Calculated properties

[rev-vdW-DF2//r²SCAN+rVV10] α-cristobalite SiO2(101) with 4.9 F per nm², reaction Si* + F* + Ga(NMe2)3(g) → Si(NMe2)* + GaF(NMe2)2(g) at a top Si atom (originally bonded to 3 O and 1 F), 1.63 nm² cell (remark: not checked against measurements): reaction energy of the ligand's uptake = -0.08 eV
[ωB97M-V//r²SCAN+rVV10] LiF(100) surface, reaction Li* + CO(g) → Li(CO)* at a top Li atom (originally bonded to 5 F), lateral cell area of 1.18 nm² (remark: not checked against measurements): reaction energy of the ligand's uptake = -0.14 eV
[HSE06-D3(BJ)//r²SCAN+rVV10] α-AlF3 (01-12) surface with one additional AlF3 unit on it, reaction AlI* + F* + HI(g) → AlI2* + HF(g) at the added Al atom (originally bonded to 5 F), lateral cell area of 1.92 nm² (remark: not checked against measurements; a state may be metastable): reaction energy of the ligand's uptake = 0.40 eV
[ωB97M-V//r²SCAN+rVV10] fluorinated α-Al2O3(0001), with 10.2 F per nm², reaction AlBr2* + F* + SiBr4(g) → AlBr3* + SiFBr3(g) at a top Al atom (originally bonded to 3 F and 3 O), in a rebuilt form of the surface, 1.37 nm² cell (remark: not checked against measurements; a state may be metastable; the starting site has a lower form; the surface has many rebuilt forms, and lower ones may exist): reaction energy of the ligand's uptake = -0.13 eV